According to r²SCAN, hexagonal CaPdGa (P$\bar{6}$2m) has a colour CIELAB (L*) of 83, a colour CIELAB (a*) of 0.00, a colour CIELAB (b*) of 16 and a colour CIELAB (C*) of 16. According to r²SCAN, cubic Ca$_{6}$Ga$_{2}$N (Fm$\bar{3}$m) has a colour CIELAB (L*) of 73, a colour CIELAB (a*) of 0.00, a colour CIELAB (b*) of 8 and a colour CIELAB (C*) of 8. According to r²SCAN, orthorhombic Pt$_{3}$Zn$_{2}$Ga (Cmmm) has a colour CIELAB (L*) of 76, a colour CIELAB (a*) of 4, a colour CIELAB (b*) of 7 and a colour CIELAB (C*) of 8. At the r²SCAN level, Ba2Au7Ge (P-4m2) shows a colour CIELAB (L*) of 82, a colour CIELAB (a*) of -4, a colour CIELAB (b*) of 6 and a colour CIELAB (C*) of 7.